Q: What does r2SCAN+rVV10 give for ordered IrTe1.75Se0.25 in P3m1?
A: The volume per atom is 23.8 Å³/atom.

Task: estimate the r2SCAN+rVV10 result for As2Zn in P21/c.
Answer: averaged effective mass of the heavier carrier type (electron or hole) 0.31 m0